Calculated properties

When MgCu₂Zn₄(10-11) surface (#166) (10.8 Å film) is calculated with GGA-PBEsol (remark: doubtful: the cells may differ in a second way, such as a distortion that only some of them made, so their differences needn't come from the stated change), the surface energy per unit area is 1.05 J m-2.
We ran LDA on a neutral In-on-La antisite (14-fold site) in La10In3Sb3 (P-62m) (32-atom cell) and found that its electronic density of states near the Fermi level (within about 0.4 eV) is 1.123 states/eV per atom.
We ran GGA-PBEsol on AuGaSe2 (P42/m) (remark: without LO-TO splitting) and found that its highest Γ-point phonon frequency is 279 cm⁻¹.
We ran SCAN+rVV10 on a (100)-cut slab of HgZnSe₂ (about 11 Å thick ({10-10} on the underlying hexagonal axes)) and found that its IP is 5.70 eV.